Relaxed structures from a DFT study of interstitial Cu at the Σ5 (210)[001] symmetric tilt grain boundary in rock-salt TiN

They can include metastable forms and reference structures, such as a clean host or a free molecule. Learned potentials proposed many of the starting structures, and made any amorphous part.

A periodic cell (CuN104Ti104), relaxed in r2SCAN with the first 24 atoms held:
209
Lattice="8.4644 0 0 0 9.4634 0 0 0 26.5286" pbc="T T T"
Ti 2.116 4.108 1.014
Ti 6.348 4.108 1.014
N 0 4.194 0.982
N 4.232 4.194 0.982
Ti 0 8.84 1.014
Ti 4.232 8.84 1.014
N 2.116 8.925 0.982
N 6.348 8.925 0.982
N 2.116 2.374 1.881
N 6.348 2.374 1.881
N 0 7.105 1.881
N 4.232 7.105 1.881
N 0 2.374 24.647
N 4.232 2.374 24.647
N 2.116 7.105 24.647
N 6.348 7.105 24.647
Ti 0 4.108 25.515
Ti 4.232 4.108 25.515
N 2.116 4.194 25.547
N 6.348 4.194 25.547
Ti 2.116 8.84 25.515
Ti 6.348 8.84 25.515
N 0 8.925 25.547
N 4.232 8.925 25.547
Ti 0 2.423 2.041
Ti 4.232 2.422 2.041
Ti 2.116 7.152 2.039
Ti 6.347 7.152 2.038
N -0.001 0.475 2.8
N 4.231 0.476 2.803
Ti 2.115 0.566 2.765
Ti 6.347 0.566 2.765
N 2.116 5.207 2.802
N 6.348 5.207 2.802
Ti -0.001 5.298 2.768
Ti 4.231 5.3 2.767
Ti 2.116 3.348 3.814
N 4.231 3.33 3.78
Ti 6.347 3.348 3.814
N 8.463 3.33 3.78
N 2.115 8.061 3.779
Ti 4.231 8.081 3.812
N 6.347 8.061 3.779
Ti 8.463 8.08 3.813
N 2.115 1.432 4.721
Ti 4.231 1.394 4.738
N 6.347 1.432 4.721
Ti 8.463 1.394 4.733
Ti 2.116 6.125 4.736
Ti 6.346 6.125 4.736
N 4.231 6.164 4.721
N 8.463 6.162 4.717
N 2.115 4.271 5.709
Ti 4.231 4.255 5.657
N 6.348 4.271 5.709
Ti 8.463 4.254 5.655
Ti 2.114 8.989 5.659
N 4.231 9.001 5.708
Ti 6.348 8.989 5.659
N 8.463 8.999 5.7
Ti 2.119 2.379 6.619
N 4.23 2.377 6.62
Ti 6.342 2.379 6.619
N 8.462 2.376 6.621
N 2.114 7.109 6.618
Ti 4.23 7.108 6.618
N 6.347 7.109 6.618
Ti 8.463 7.108 6.61
N 2.113 0.486 7.532
N 6.346 0.486 7.531
N 4.23 5.218 7.535
N 8.462 5.213 7.532
Ti 4.23 0.498 7.587
Ti 8.463 0.493 7.577
Ti 2.108 5.236 7.585
Ti 6.352 5.235 7.586
N 2.114 3.324 8.519
N 6.346 3.324 8.519
Ti 4.23 3.36 8.503
Ti 8.461 3.35 8.52
Ti 2.119 8.091 8.502
N 4.23 8.059 8.521
Ti 6.34 8.091 8.502
N 8.462 8.055 8.509
Ti 2.083 1.403 9.424
Ti 6.377 1.403 9.424
Ti 4.229 6.148 9.427
Ti 8.462 6.144 9.417
N 4.23 1.43 9.461
N 8.462 1.422 9.459
N 2.113 6.162 9.46
N 6.347 6.162 9.46
N 4.229 4.286 10.446
N 8.461 4.284 10.42
N 2.116 9.02 10.446
N 6.343 9.02 10.446
Ti 2.126 4.194 10.467
Ti 6.333 4.194 10.468
Ti 4.23 8.93 10.478
Ti 8.462 8.964 10.48
Ti 4.229 2.33 11.192
Ti 2.092 7.071 11.199
Ti 6.366 7.071 11.199
N 2.132 2.378 11.323
N 6.326 2.378 11.323
Ti 8.462 2.392 11.304
N 8.461 7.118 11.331
N 4.229 7.121 11.361
N 8.461 0.495 12.243
Ti 2.11 0.662 12.243
Ti 6.348 0.662 12.243
Ti 8.461 5.337 12.212
Ti 4.229 5.389 12.233
N 4.229 0.578 12.274
N 2.127 5.328 12.258
N 6.331 5.329 12.259
Cu 8.46 3.298 13.687
Ti 8.461 0.666 14.235
N 4.229 5.24 14.238
N 2.112 0.528 14.251
N 6.345 0.528 14.251
Ti 4.228 0.615 14.272
N 8.461 5.239 14.253
Ti 2.127 5.305 14.264
Ti 6.33 5.305 14.264
N 4.229 2.348 15.156
N 2.11 7.057 15.155
N 6.348 7.057 15.155
Ti 2.146 2.32 15.312
Ti 6.313 2.32 15.312
N 8.461 2.334 15.316
Ti 4.229 7.027 15.312
Ti 8.461 7.016 15.311
Ti 2.11 8.899 16.023
Ti 6.35 8.899 16.022
N 8.461 8.979 16.045
Ti 4.229 4.164 16.061
N 2.117 4.251 16.111
N 6.341 4.25 16.111
N 4.229 8.971 16.07
Ti 8.462 4.203 16.165
N 2.113 1.391 17.063
Ti 4.229 1.361 17.094
N 6.346 1.391 17.063
Ti 8.462 1.354 17.11
Ti 2.12 6.106 17.093
N 4.229 6.127 17.058
Ti 6.339 6.106 17.093
N 8.462 6.133 17.071
Ti 2.12 3.321 18.036
N 4.23 3.291 18.011
Ti 6.34 3.321 18.036
N 8.462 3.289 18.035
N 2.113 8.027 17.997
N 6.346 8.027 17.997
Ti 8.462 8.045 18.015
Ti 4.23 8.058 18.014
Ti 2.122 0.469 18.941
Ti 6.338 0.468 18.941
Ti 4.23 5.213 18.942
N 4.23 0.458 18.991
N 8.462 0.456 18.993
N 2.115 5.194 18.995
N 6.344 5.194 18.995
Ti 8.462 5.22 18.953
N 2.116 2.351 19.913
Ti 4.231 2.359 19.909
N 6.345 2.351 19.913
Ti 8.462 2.36 19.916
Ti 2.115 7.091 19.911
N 4.23 7.09 19.905
Ti 6.346 7.09 19.912
N 8.462 7.089 19.912
N 4.231 4.253 20.819
N 8.463 4.254 20.822
N 2.115 8.982 20.821
N 6.346 8.982 20.821
Ti 2.117 4.237 20.876
Ti 6.344 4.238 20.876
Ti 4.23 8.969 20.868
Ti 8.463 8.971 20.863
Ti 2.113 1.378 21.787
N 4.231 1.417 21.807
Ti 6.349 1.378 21.787
N 8.463 1.415 21.812
Ti 4.231 6.111 21.791
Ti 8.463 6.11 21.794
N 2.115 6.15 21.808
N 6.346 6.15 21.808
Ti -0.001 3.339 22.717
N 2.115 3.32 22.75
Ti 4.231 3.338 22.716
N 6.347 3.319 22.75
Ti 2.115 8.07 22.715
N 4.231 8.051 22.748
Ti 6.348 8.07 22.715
N 8.463 8.051 22.75
N 2.115 0.47 23.726
N 6.348 0.47 23.726
N -0.001 5.201 23.725
N 4.231 5.201 23.725
Ti 4.231 0.562 23.764
Ti 8.463 0.562 23.766
Ti 2.115 5.295 23.761
Ti 6.347 5.296 23.761
Ti 2.116 2.418 24.488
Ti 6.348 2.418 24.487
Ti -0.001 7.148 24.492
Ti 4.232 7.149 24.49

A slab (CuN104Ti104), relaxed in r2SCAN with the first 24 atoms held:
209
Lattice="8.4644 0 0 0 9.4634 0 0 0 37.59" pbc="T T F"
N 0.002 2.404 16.917
N 4.234 2.404 16.917
N 2.118 7.136 16.917
N 6.35 7.136 16.917
Ti 0.002 4.137 17.78
Ti 4.234 4.137 17.78
N 2.118 4.226 17.819
N 6.35 4.226 17.819
Ti 2.118 8.869 17.78
Ti 6.35 8.869 17.78
N 0.002 8.958 17.819
N 4.234 8.958 17.819
Ti 2.118 4.101 19.817
Ti 6.35 4.101 19.817
N 0.002 4.18 19.779
N 4.234 4.18 19.779
Ti 0.002 8.833 19.817
Ti 4.234 8.833 19.817
N 2.118 8.911 19.779
N 6.35 8.911 19.779
N 2.118 2.36 20.672
N 6.35 2.36 20.672
N 0.002 7.091 20.672
N 4.234 7.091 20.672
Cu 8.457 3.528 5.885
N 0.007 5.33 6.435
N 2.135 0.574 6.504
N 6.338 0.574 6.505
N 4.237 5.303 6.52
Ti 0.005 0.652 6.61
Ti 4.236 0.613 6.665
Ti 2.161 5.302 6.665
Ti 6.31 5.3 6.664
N 0.005 2.368 7.447
N 4.237 2.353 7.423
N 2.119 7.069 7.432
N 6.354 7.069 7.431
Ti 2.138 2.309 7.506
Ti 6.335 2.31 7.502
Ti 0.003 7 7.535
Ti 4.237 7.02 7.574
Ti 4.236 4.167 8.304
Ti 2.11 8.914 8.258
Ti 6.363 8.914 8.257
N 0.004 9.018 8.292
N 4.237 9.016 8.337
Ti 0.004 4.21 8.411
N 2.125 4.295 8.361
N 6.347 4.295 8.361
N 2.117 1.435 9.317
N 6.356 1.435 9.316
N 0.004 6.166 9.325
N 4.236 6.161 9.339
Ti 0.003 1.431 9.371
Ti 4.237 1.422 9.377
Ti 2.127 6.17 9.391
Ti 6.345 6.17 9.391
Ti 0.004 8.114 10.242
Ti 4.236 8.128 10.248
N 0.004 3.327 10.289
N 4.236 3.335 10.274
Ti 2.129 3.387 10.254
Ti 6.344 3.387 10.254
N 2.119 8.077 10.261
N 6.352 8.077 10.26
N 0.004 0.5 11.241
Ti 2.122 0.497 11.202
Ti 6.349 0.496 11.202
Ti 0.002 5.237 11.208
Ti 4.236 5.241 11.214
N 4.236 0.501 11.257
N 2.119 5.229 11.262
N 6.352 5.229 11.262
Ti 0.004 2.395 12.161
N 2.12 2.39 12.164
Ti 4.235 2.393 12.172
N 6.35 2.39 12.164
N 0.003 7.128 12.161
Ti 2.119 7.123 12.173
N 4.235 7.129 12.164
Ti 6.352 7.122 12.173
N 0.003 4.29 13.084
Ti 2.12 4.28 13.138
N 4.235 4.29 13.084
Ti 6.35 4.28 13.139
Ti 0.003 9.015 13.133
N 2.119 9.022 13.08
Ti 4.236 9.013 13.132
N 6.352 9.022 13.08
Ti 2.116 1.411 14.067
Ti 6.354 1.411 14.068
N 0.002 1.457 14.068
N 4.235 1.457 14.069
Ti 0.003 6.144 14.071
Ti 4.234 6.143 14.073
N 2.119 6.19 14.072
N 6.351 6.19 14.072
Ti 0.002 3.371 14.974
N 2.119 3.354 15.014
Ti 4.234 3.372 14.972
N 6.351 3.353 15.014
N 0.002 8.086 15.012
Ti 2.117 8.107 14.969
N 4.235 8.085 15.013
Ti 6.352 8.106 14.969
N 2.118 0.5 15.993
N 6.351 0.5 15.993
Ti 0.003 0.593 16.034
Ti 4.234 0.593 16.032
N 0.002 5.23 15.992
N 4.234 5.23 15.995
Ti 2.118 5.326 16.032
Ti 6.351 5.325 16.032
Ti 6.351 2.45 16.754
Ti 2.117 2.45 16.754
Ti 0.002 7.181 16.756
Ti 4.234 7.182 16.756
Ti 0.002 2.411 20.837
Ti 4.234 2.411 20.837
Ti 2.118 7.142 20.836
Ti 6.35 7.142 20.836
N 0.002 0.456 21.598
N 4.234 0.456 21.598
Ti 2.118 0.555 21.563
Ti 6.35 0.555 21.563
N 2.118 5.188 21.598
N 6.35 5.188 21.598
Ti 0.002 5.286 21.563
Ti 4.234 5.286 21.563
N 0.002 3.31 22.579
Ti 2.118 3.328 22.622
N 4.234 3.31 22.579
Ti 6.35 3.328 22.622
N 2.118 8.042 22.579
N 6.35 8.042 22.579
Ti 0.002 8.06 22.622
Ti 4.234 8.06 22.622
Ti 0.002 1.367 23.522
N 2.118 1.413 23.523
Ti 4.234 1.367 23.522
N 6.35 1.413 23.523
N 0.002 6.145 23.523
Ti 2.118 6.098 23.522
N 4.234 6.145 23.523
Ti 6.35 6.098 23.522
Ti 0.002 4.235 24.455
N 2.118 4.246 24.511
Ti 4.234 4.235 24.455
N 6.351 4.246 24.511
N 0.002 8.978 24.511
Ti 2.118 8.967 24.455
N 4.234 8.978 24.511
Ti 6.351 8.967 24.455
Ti 2.119 2.347 25.42
Ti 6.351 2.347 25.42
N 0.002 2.351 25.43
N 4.234 2.351 25.43
Ti 0.002 7.079 25.42
N 2.118 7.083 25.43
Ti 4.234 7.079 25.42
N 6.351 7.083 25.43
N 2.118 0.455 26.333
N 6.351 0.455 26.333
N 0.002 5.186 26.333
N 4.234 5.186 26.333
Ti 0.002 0.459 26.387
Ti 4.234 0.459 26.387
Ti 2.118 5.191 26.387
Ti 6.35 5.191 26.387
Ti 0.003 3.35 27.345
N 2.119 3.295 27.325
Ti 4.235 3.35 27.345
N 6.351 3.295 27.325
N 0.002 8.027 27.325
N 4.235 8.027 27.325
Ti 2.119 8.082 27.345
Ti 6.351 8.082 27.345
Ti 2.119 1.388 28.207
Ti 6.351 1.388 28.207
Ti 0.003 6.119 28.207
Ti 4.235 6.119 28.207
N 0.003 1.381 28.262
N 4.235 1.381 28.262
N 2.119 6.113 28.262
N 6.351 6.113 28.262
Ti 2.119 4.128 29.313
Ti 6.351 4.128 29.313
N 0.003 4.244 29.252
N 4.235 4.244 29.252
Ti 0.003 8.86 29.313
Ti 4.235 8.86 29.313
N 2.119 8.976 29.252
N 6.351 8.976 29.252
Ti 0.003 2.24 30.029
Ti 4.235 2.24 30.029
Ti 2.119 6.972 30.029
Ti 6.351 6.972 30.029
N 2.119 2.308 30.163
N 6.351 2.308 30.163
N 0.003 7.04 30.163
N 4.235 7.04 30.163
Ti 2.119 0.573 30.918
Ti 6.351 0.573 30.918
Ti 0.003 5.305 30.918
Ti 4.235 5.305 30.918
N 0.003 0.539 31.098
N 4.236 0.539 31.098
N 2.119 5.271 31.098
N 6.352 5.271 31.098

A slab (CuN104Ti104), relaxed in r2SCAN with the first 24 atoms held:
209
Lattice="8.4644 0 0 0 9.4634 0 0 0 37.59" pbc="T T F"
N 0.002 2.404 16.917
N 4.234 2.404 16.917
N 2.118 7.136 16.917
N 6.35 7.136 16.917
Ti 0.002 4.137 17.78
Ti 4.234 4.137 17.78
N 2.118 4.226 17.819
N 6.35 4.226 17.819
Ti 2.118 8.869 17.78
Ti 6.35 8.869 17.78
N 0.002 8.958 17.819
N 4.234 8.958 17.819
Ti 2.118 4.101 19.817
Ti 6.35 4.101 19.817
N 0.002 4.18 19.779
N 4.234 4.18 19.779
Ti 0.002 8.833 19.817
Ti 4.234 8.833 19.817
N 2.118 8.911 19.779
N 6.35 8.911 19.779
N 2.118 2.36 20.672
N 6.35 2.36 20.672
N 0.002 7.091 20.672
N 4.234 7.091 20.672
N 2.119 0.585 6.495
N 6.352 0.585 6.495
N 0.003 5.317 6.495
N 4.236 5.317 6.495
Ti 0.003 0.619 6.674
Ti 4.235 0.619 6.674
Ti 2.119 5.351 6.674
Ti 6.351 5.351 6.674
N 0.003 2.354 7.43
N 4.235 2.354 7.43
N 2.119 7.086 7.43
N 6.351 7.086 7.43
Ti 2.119 2.286 7.564
Ti 6.351 2.286 7.564
Ti 0.003 7.018 7.564
Ti 4.235 7.018 7.564
Ti 0.003 4.174 8.279
Ti 4.235 4.174 8.279
N 2.119 4.29 8.341
N 6.351 4.29 8.341
Ti 2.119 8.906 8.279
Ti 6.351 8.906 8.279
N 0.003 9.022 8.341
N 4.235 9.022 8.341
N 2.119 1.427 9.331
N 6.351 1.427 9.331
N 0.003 6.159 9.331
N 4.235 6.159 9.331
Ti 0.003 1.434 9.385
Ti 4.235 1.434 9.385
Ti 2.119 6.165 9.385
Ti 6.351 6.165 9.385
Ti 2.119 3.395 10.249
Ti 6.351 3.395 10.249
Ti 0.003 8.127 10.249
Ti 4.235 8.127 10.249
N 0.003 3.341 10.268
N 4.235 3.341 10.268
N 2.119 8.073 10.268
N 6.351 8.073 10.268
Ti 2.118 0.505 11.206
Ti 6.351 0.505 11.206
Ti 0.002 5.236 11.206
Ti 4.234 5.236 11.206
N 0.002 0.5 11.26
N 4.235 0.5 11.26
N 2.119 5.232 11.26
N 6.351 5.232 11.26
Ti 0.002 2.393 12.173
N 2.118 2.397 12.162
Ti 4.235 2.393 12.173
N 6.351 2.397 12.162
N 0.002 7.128 12.163
Ti 2.119 7.125 12.173
N 4.234 7.128 12.162
Ti 6.351 7.125 12.173
N 0.002 4.291 13.082
Ti 2.119 4.28 13.138
N 4.234 4.291 13.082
Ti 6.351 4.28 13.138
Ti 0.002 9.012 13.138
N 2.118 9.023 13.082
Ti 4.235 9.012 13.138
N 6.351 9.023 13.082
Ti 2.118 1.412 14.069
Ti 6.35 1.412 14.069
N 0.002 1.458 14.07
N 4.234 1.458 14.07
Ti 0.002 6.144 14.069
Ti 4.234 6.144 14.069
N 2.118 6.19 14.07
N 6.35 6.19 14.07
Ti 0.002 3.374 14.971
N 2.118 3.355 15.014
Ti 4.234 3.374 14.971
N 6.35 3.355 15.014
N 0.002 8.086 15.014
Ti 2.118 8.106 14.971
N 4.234 8.086 15.014
Ti 6.35 8.106 14.971
N 2.118 0.5 15.995
N 6.35 0.5 15.995
Ti 0.002 0.594 16.032
Ti 4.234 0.594 16.031
N 0.002 5.232 15.995
N 4.234 5.232 15.995
Ti 2.118 5.326 16.032
Ti 6.35 5.326 16.032
Ti 2.118 2.451 16.755
Ti 6.35 2.451 16.755
Ti 0.002 7.183 16.755
Ti 4.234 7.183 16.755
Ti 0.002 2.41 20.837
Ti 4.234 2.41 20.836
Ti 2.118 7.141 20.835
Ti 6.349 7.141 20.835
N 0.002 0.456 21.598
N 4.234 0.457 21.599
Ti 2.119 0.554 21.561
Ti 6.35 0.554 21.561
N 2.118 5.188 21.598
N 6.35 5.188 21.598
Ti 0.002 5.287 21.563
Ti 4.234 5.287 21.562
N 0.002 3.311 22.58
Ti 2.119 3.328 22.622
N 4.234 3.311 22.579
Ti 6.35 3.328 22.622
N 2.118 8.042 22.579
N 6.35 8.042 22.579
Ti 0.002 8.061 22.623
Ti 4.234 8.062 22.622
Ti 0.002 1.366 23.52
N 2.118 1.412 23.523
Ti 4.234 1.366 23.522
N 6.351 1.412 23.523
N 0.002 6.143 23.522
Ti 2.118 6.098 23.52
N 4.234 6.145 23.522
Ti 6.351 6.098 23.52
Ti 0.003 4.232 24.457
N 2.118 4.246 24.512
Ti 4.235 4.236 24.457
N 6.352 4.246 24.512
N 0.003 8.975 24.509
Ti 2.117 8.968 24.459
N 4.235 8.978 24.511
Ti 6.353 8.968 24.459
N 0.003 2.349 25.429
Ti 2.121 2.348 25.424
Ti 6.349 2.348 25.425
N 4.235 2.35 25.425
Ti 0.003 7.077 25.423
N 2.118 7.084 25.43
Ti 4.235 7.079 25.42
N 6.352 7.084 25.43
N 2.118 0.457 26.334
N 6.352 0.457 26.334
N 0.003 5.185 26.334
N 4.235 5.188 26.331
Ti 0.002 0.461 26.383
Ti 4.235 0.459 26.387
Ti 2.11 5.196 26.385
Ti 6.36 5.196 26.384
N 2.118 3.295 27.322
Ti 4.235 3.346 27.332
N 6.353 3.295 27.322
N 0.003 8.029 27.328
N 4.235 8.032 27.323
Ti 2.124 8.086 27.347
Ti 6.347 8.086 27.347
Ti 0.004 3.348 27.351
Ti 2.086 1.382 28.213
Ti 6.385 1.382 28.213
Ti 0.003 6.114 28.219
Ti 4.236 6.129 28.2
N 0.003 1.39 28.268
N 4.236 1.385 28.257
N 2.117 6.118 28.258
N 6.354 6.118 28.258
N 0.004 4.24 29.247
N 4.236 4.248 29.242
Ti 2.133 4.135 29.299
Ti 6.338 4.135 29.299
Ti 0.004 8.877 29.338
Ti 4.235 8.875 29.305
N 2.12 8.979 29.262
N 6.351 8.979 29.262
Ti 4.236 2.244 30.011
Ti 2.083 6.973 30.028
Ti 6.388 6.973 30.028
Ti 0.003 2.286 30.134
N 2.133 2.31 30.143
N 6.339 2.31 30.143
N 4.236 7.049 30.148
N 0.003 7.04 30.181
Ti 2.135 0.589 30.93
Ti 6.337 0.589 30.93
Ti 4.236 5.324 30.902
Ti 0.004 5.227 30.955
N 0.004 0.521 31.083
N 4.236 0.551 31.103
N 2.16 5.275 31.055
N 6.311 5.274 31.055
Cu 0.018 3.243 32.562
